Simulation summary

| Compound | Case | Functional | Remark | Energy of the transition state less that on the clean surface, both relative to the gas [eV] |
|---|---|---|---|---|
| F transfer to the surface (WOF4* → WOF3* + F*) on the Si-terminated (112) slab of tetragonal WSi2 with a preadsorbed Cl layer of 6.4 atoms nm⁻² | slab cell with a surface area of 1.24 nm² | optB88-vdW//rev-vdW-DF2 | the same calculation in rev-vdW-DF2 missed its lab check on clean surfaces' barriers; the layer has a lower arrangement that the search missed; the surface itself rearranges; may include a further rebuilding of the surface; it binds differently on the clean surface; the clean surface's value is doubtful | 0.69 |
| elementary step SiH3Cl* → SiH3* + Cl* on the Si termination of Mo3Si(110) at 7.4 nm⁻² Br precoverage | slab cell with a surface area of 1.35 nm² | rev-vdW-DF2 | this method missed its lab check on clean surfaces' barriers; the layer rearranges into a higher form than its reference, and a lower one may exist; it binds differently on the clean surface | 2.32 |
| dissociation of adsorbed H2O2 into 2 adsorbed OH on Ir(111) at a Cl precoverage of 7.8 nm⁻² | slab cell with a surface area of 1.03 nm² | rev-vdW-DF2 | this method missed its lab check on clean surfaces' barriers; the saddle has no imaginary mode on a rigid slab; the layer rearranges into a higher form than its reference, and a lower one may exist; the search may have missed a lower arrangement of the layer; the saddle is mainly another motion than the bond's breaking | 0.17 |
| reaction Mo(CH2CHCH2)Cp(CO)2* → MoCp(CO)2* + CH2CHCH2* on Mo(110) precovered with 11.4 O per nm² | slab cell with a surface area of 1.75 nm² | RPBE//rev-vdW-DF2 | the layer has a lower arrangement that the search missed; the layer rearranges into a higher form than its reference, and a lower one may exist; the clean surface's value is doubtful | 4.51 |
| reaction Co(tmeda)Cl2* + Si* → Co(tmeda)Cl* + SiCl* on Si-terminated CoSi2(111) precovered with 16.1 Si per nm² | 1.49 nm² cell, tmeda: tetramethylethylenediamine | r²SCAN+rVV10//rev-vdW-DF2 | the same calculation in rev-vdW-DF2 missed its lab check on clean surfaces' barriers; the barrier may be too low, as DFT didn't follow the whole path; the clean surface was searched harder than the layer; only an estimate, as no saddle converged; a reactant or product has no intact minimum; it binds differently on the clean surface | 1.05 |
| the reaction Ru(EtCp)(dmpd)* → Ru(cyclo[C(CHCH3)CHCHCHCH])(dmpd)* + H* on Ru(0001) precovered with 7.5 CO per nm² | 1.59 nm² cell, dmpd: 2,4-dimethylpentadienyl | RPBE//rev-vdW-DF2 | - | 1.40 |
| reaction C6H6* → cyclo[CCHCHCHCHCH]* + H* on Ru/Si-terminated CsCl-type RuSi(110) precovered with 14.4 Si per nm² | slab cell with a surface area of 0.97 nm² | rev-vdW-DF2 | this method missed its lab check on clean surfaces' barriers; it binds differently on the clean surface | 0.46 |
| O transfer from adsorbed N2O to the surface, leaving adsorbed N2, on Rh(111) already bearing 1.9 MeCp ligands per square nanometer | slab cell with a surface area of 1.57 nm² | optB88-vdW//rev-vdW-DF2 | the same calculation in rev-vdW-DF2 missed its lab check on clean surfaces' barriers; the clean surface's cell may differ in width | -0.38 |
| Si2Cl6* → SiCl2SiCl3* + Cl* on CoSi(100) (Co/Si-terminated) with 2.6 nm⁻² of preadsorbed acetylacetonate | 1.56 nm² cell, acac: acetylacetonate | optB88-vdW//rev-vdW-DF2 | the same calculation in rev-vdW-DF2 missed its lab check on clean surfaces' barriers; getting through the layer probably has a higher barrier; it binds differently on the clean surface; the clean surface's cell may differ in width | 1.58 |
| reaction AlH(CH3)2* → AlH(CH3)* + CH3* on Al/Sc-terminated Al3Sc(111) precovered with 2.5 Me-amd per nm² | 2.03 nm² cell, Me-amd: N,N'-dimethylacetamidinate | rev-vdW-DF2 | this method missed its lab check on clean surfaces' barriers; the barrier may be too high, as the path starts above the reactants' lowest state; the surface itself rearranges; the layer rearranges into a higher form than its reference, and a lower one may exist; the clean surface's cell may differ in width | 0.36 |
| reaction Al(CH3CH(CH2)CH3)3* → Al(CH3CH(CH2)CH3)2* + CH3CH(CH2)CH3* on Al-terminated RuAl(100) precovered with 2.5 (Cp) per nm² | slab cell with a surface area of 1.61 nm² | r²SCAN+rVV10//rev-vdW-DF2 | the same calculation in rev-vdW-DF2 missed its lab check on clean surfaces' barriers; the clean surface was searched harder than the layer; it binds differently on the clean surface | 0.72 |
| CH3C(O)CHC(CH2)O* → CH3C(O)CHCCH2* + O* elementary reaction on Si-terminated PtSi ((011) facet, axes b < a < c) with an Si precoverage of 15.8 per nm² | slab cell with a surface area of 1.58 nm² | rev-vdW-DF2 | this method missed its lab check on clean surfaces' barriers; the surface itself rearranges; the layer rearranges into a higher form than its reference, and a lower one may exist; the search may have missed a lower arrangement of the layer; the barrier may be too low, as DFT didn't follow the whole path; the clean surface was searched harder than the layer | -0.25 |
| reaction Rh(Cp)* → Rh(cyclo[CCHCHCHCH])* + H* on Al/Rh-terminated RhAl(110) precovered with 4.9 AlCl per nm² | slab cell with a surface area of 1.01 nm² | rev-vdW-DF2 | this method missed its lab check on clean surfaces' barriers | -1.22 |
| elementary step Si3H8* → SiH3SiHSiH3* + H* on the Si termination of NbSi2(10-12) at 5.2 nm⁻² I precoverage | slab cell with a surface area of 1.53 nm² | rev-vdW-DF2 | this method missed its lab check on clean surfaces' barriers; the layer rearranges into a higher form than its reference, and a lower one may exist; it binds differently on the clean surface | 1.17 |
| formation of IrF5* and F* from IrF6* on the Al/Ir-terminated IrAl(110) slab with Al preadsorbed at an areal density of 3.9 nm⁻² | slab cell with a surface area of 1.02 nm² | optB88-vdW//rev-vdW-DF2 | the same calculation in rev-vdW-DF2 missed its lab check on clean surfaces' barriers; only an estimate, as no saddle converged; the clean surface's value is doubtful; the top lies below the separated reactants or products | -3.55 |
| surface reaction SiH3N(CH3)2(ad) → SiH2N(CH3)2(ad) + H(ad) on the Si termination of C54-TiSi2(111) in the presence of 5.9 preadsorbed I atoms per nm² | slab cell with a surface area of 1.36 nm² | optB88-vdW//rev-vdW-DF2 | the same calculation in rev-vdW-DF2 missed its lab check on clean surfaces' barriers; the layer has a lower arrangement that the search missed; the saddle has no imaginary mode on a rigid slab; the surface itself rearranges; it binds differently on the clean surface | 1.35 |
| SiH3N(CH3)2* → SiH2N(CH3)2* + H* on Ni/Si-terminated NiSi(111) with 1.9 EtCp/nm² preadsorbed | slab cell with a surface area of 1.54 nm² | r²SCAN+rVV10//rev-vdW-DF2 | the same calculation in rev-vdW-DF2 missed its lab check on clean surfaces' barriers; the saddle has no imaginary mode on a rigid slab; the saddle is mainly another motion than the bond's breaking; the clean surface's cell may differ in width; the clean surface's value is doubtful | 0.54 |
| reaction RhCl(CO)2* → RhCl(CO)* + CO* on Si-terminated MnP-type RhSi(011) (axes b < a < c) precovered with 7.6 Cl per nm² | slab cell with a surface area of 1.58 nm² | rev-vdW-DF2 | this method missed its lab check on clean surfaces' barriers; the layer rearranges into a higher form than its reference, and a lower one may exist | 1.55 |
| H transfer to the surface (SiH2I2* → SiHI2* + H*) on the Si-terminated (112) slab of tetragonal MoSi2 with a preadsorbed F layer of 14.5 atoms nm⁻² | slab cell with a surface area of 1.24 nm² | optB88-vdW//rev-vdW-DF2 | the same calculation in rev-vdW-DF2 missed its lab check on clean surfaces' barriers; the layer has a lower arrangement that the search missed; the surface itself rearranges; the layer rearranges into a higher form than its reference, and a lower one may exist; may include a further rebuilding of the surface; the clean surface was searched harder than the layer; it binds differently on the clean surface | 1.19 |
| Si2Cl6* dissociation to 2 SiCl3* on the Si termination of NiSi2(111), precovered with 15.6 Ni per nm² | slab cell with a surface area of 1.15 nm² | RPBE//rev-vdW-DF2 | only an estimate, as no saddle converged; it binds differently on the clean surface; the clean surface's value is doubtful; further bonds break past the saddle; the top lies below the separated reactants or products | -1.52 |
| reaction TiCl4* + H* → TiCl3* + HCl* on Al-terminated γ-TiAl(110) precovered with 8.8 H per nm² | slab cell with a surface area of 1.37 nm² | r²SCAN+rVV10//rev-vdW-DF2 | the same calculation in rev-vdW-DF2 missed its lab check on clean surfaces' barriers; the barrier may be too high, as the path starts above the reactants' lowest state; the energy of spin polarization is rev-vdW-DF2's; the layer rearranges into a higher form than its reference, and a lower one may exist; only an estimate, as no saddle converged; the slab's lower magnetic state isn't used | 0.83 |